reduced-density amorphous InGaZnO4 (ρ = 5.53 g cm⁻³), In atom (neighbours O at 2.08, 2.09, 2.23, 2.23 and 2.25 Å; nearest metal Zn at 3.08 Å; 2.18 Å from the defect) at an O vacancy (charge +1; the missing O was bonded to 1 In and 2 Ga; nearest metals Ga at 1.7 Å, In at 2.2 Å, Ga at 2.5 Å, Zn at 3.0 Å and Ga at 3.5 Å)
functional: HSE06 on r2SCAN geometries
remark: not checked against measurements; a learned potential made the glass; it may ionize in a larger cell; this method's Ga and In couplings were 30 to 70% too small in two measured radicals; the isotropic part lacks core polarization; this form is never the stable one in HSE06
¹¹⁵In Fermi contact hyperfine coupling: 700 MHz
principal value of A(¹¹⁵In) with the smallest magnitude: 671 MHz
¹¹⁵In hyperfine interaction along the principal axis of second-strongest coupling: 672 MHz
principal hyperfine parameter A_ii of ¹¹⁵In (largest in magnitude): 758 MHz